pristine Ag(111), ordered monolayer of the carboxylic acid C11H5F17O2 (R-COOH → RCOO* + ½ H2, R = 1H,1H,2H,2H-perfluorodecyl), surface density 2.78 molecules per nm², 1 in each cell / optB88-vdW on rev-vdW-DF2 geometries (remark: not checked against measurements; noisy by about 0.05 eV) / surface work function prior to functionalisation 4.79 eV